Simulation summary

Q: What does r²SCAN+rVV10 give for Bi(SH)S (#62)?
A: The mean atoms-in-molecules (AIM) charge on Bi is 1.38 e, the mean atoms-in-molecules (AIM) charge on H is 0.02 e and the mean atoms-in-molecules (AIM) charge on S is -0.70 e.